Simulation summary

Pb5S2SeTe2 (R-3m)
functional: PET-MAD-S 1.6 (machine-learned potential)
elastic modulus C44: 37.81 GPa
Poisson's ratio (Voigt–Reuss–Hill average): 0.286
longitudinal wave velocity of the polycrystalline aggregate: 3.161 km/s
polycrystalline transverse sound velocity: 1.730 km/s
elastic Debye temperature θ_D: 183.7 K

Sc3NiGa3Ge2 (No. 189)
functional: MACE-MPA-0 (machine-learned potential)
elastic modulus C44: 70.93 GPa
Poisson's ratio (Voigt–Reuss–Hill average): 0.275
longitudinal wave velocity of the polycrystalline aggregate: 5.202 km/s
polycrystalline transverse sound velocity: 2.898 km/s
elastic Debye temperature θ_D: 372.8 K

Y3PtZn2 (No. 164)
functional: SevenNet-0 (machine-learned potential)
elastic modulus C44: 21.60 GPa
Poisson's ratio (Voigt–Reuss–Hill average): 0.378
longitudinal wave velocity of the polycrystalline aggregate: 3.813 km/s
polycrystalline transverse sound velocity: 1.691 km/s
elastic Debye temperature θ_D: 201.8 K

TaRu3 (Pm-3m), on the lattice of VRu3
functional: PBEsol+SOC
elastic modulus C44: 248.4 GPa
Poisson's ratio (Voigt–Reuss–Hill average): 0.308
longitudinal wave velocity of the polycrystalline aggregate: 6.652 km/s
polycrystalline transverse sound velocity: 3.501 km/s
elastic Debye temperature θ_D: 492.3 K

ordered In0.4Ga0.2Al0.4N (No. 119)
functional: PET-OMAD-S (machine-learned potential)
elastic modulus C44: 100.0 GPa
Poisson's ratio (Voigt–Reuss–Hill average): 0.299
Vickers hardness (empirical model): 11.52 GPa
longitudinal wave velocity of the polycrystalline aggregate: 6.884 km/s
polycrystalline transverse sound velocity: 3.686 km/s
elastic Debye temperature θ_D: 527.9 K

Nb2Os (P-3m1)
functional: MACE-MPA-0 (machine-learned potential)
elastic modulus C44: 106.0 GPa
Poisson's ratio (Voigt–Reuss–Hill average): 0.354
longitudinal wave velocity of the polycrystalline aggregate: 5.910 km/s
polycrystalline transverse sound velocity: 2.806 km/s
elastic Debye temperature θ_D: 368.0 K

Fe9Co2Ni (No. 123)
functional: EAM (force field)
elastic modulus C44: 118.6 GPa
Poisson's ratio (Voigt–Reuss–Hill average): 0.319
longitudinal wave velocity of the polycrystalline aggregate: 5.749 km/s
polycrystalline transverse sound velocity: 2.963 km/s
elastic Debye temperature θ_D: 436.7 K

Sc3Ag3VTe8 (No. 166)
functional: PET-OMat-S (machine-learned potential)
elastic modulus C44: 6.79 GPa
Poisson's ratio (Voigt–Reuss–Hill average): 0.391
longitudinal wave velocity of the polycrystalline aggregate: 3.073 km/s
polycrystalline transverse sound velocity: 1.302 km/s
elastic Debye temperature θ_D: 144.4 K